Calculated properties

With DFT-r2SCAN, we obtain for NiAs-type beryllium selenide a magnetization M of 0.00 μB/atom.
With DFT-r2SCAN, we obtain for zircon-type scandium orthoarsenate [I4_1/amd] an ε(0) of 12.7.
With DFT-PBEsol, we obtain for Sn2Pd2Mg [P-3m1] a square-wire resistivity ρ (w = 8 nm, T = 300 K) of 21.9 micro-ohm cm.
With r2SCAN+rVV10, we obtain for RhLaNaH6 [P4_2/mmc] a calculated bandgap energy of 0.00 eV.
With DFT-r2SCAN, we obtain for AlRh2Mg [P4/mmm] a formation enthalpy of -0.89 eV per atom.
Calculations on Ho2Ge2O7 [Fd-3m] with DFT-HSE06 (remark: 4f levels left out) yield a calculated bandgap energy of 5.27 eV.
Calculations on matlockite-type calcium fluoride bromide with DFT-HSE06 yield a calculated Eg (direct) of 6.61 eV.
Calculations on anatase iridium(IV) oxide [I4_1/amd] with DFT-PBEsol yield a crystallographic density Dx of 10.34 g/cm^3 and a DOS(EF) of 0.60 per eV per atom. In the lab, IrO2 (P42/mnm) shows a density of 11.7 g/cm³.
Calculations on SrPF7 [P42_12] with DFT-r2SCAN yield a calculated bandgap energy of 8.38 eV.
With DFT-r2SCAN, we obtain for ThS [Fm-3m] a crystallographic density Dx of 9.36 g/cm^3, a formation energy with respect to competing phases of -126 meV per atom, a cohesive energy Ec of 6.49 eV per atom and a DOS(EF) of 0.63 per eV per atom. Experiment gives it a density of 9.57 g/cm³ (NaCl type) and a cohesive energy of 6.55 eV per atom (heat of atomization).
With r2SCAN+rVV10, we obtain for Pb2LiCsTe3 [R3m] an ε(0) of 25.2.
Calculations on PbZnP14 [Pnma] with DFT-r2SCAN yield a formation enthalpy of -0.11 eV per atom.
Calculations on HfLi2As2 [P-3m1] with DFT-r2SCAN yield a crystallographic density Dx of 6.19 g/cm^3, a formation energy with respect to competing phases of -40 meV per atom, a cohesive energy Ec of 4.04 eV per atom and a DOS(EF) of 0.04 per eV per atom.
With r2SCAN+rVV10, we obtain for K2BF6H [R3m] a formation enthalpy of -2.89 eV per atom.
Calculations on In3Li2 [P4/mmm] with DFT-r2SCAN yield a width of the photon-energy range with indefinite permittivity of 0.00 eV, a chroma C* of 0.00, a CIELAB L* of 93, a red–green coordinate a* of 0.00, a b* component in CIE L*a*b* color space of 0.00 and a lowest plasma energy ħω_p over all polarisations of 5.11 eV.
Calculations on NbO5As [P4/n] with r2SCAN, of the electrons alone, at long wavelengths yield an index of refraction of 2.018 and an optical anisotropy Δn of 0.057.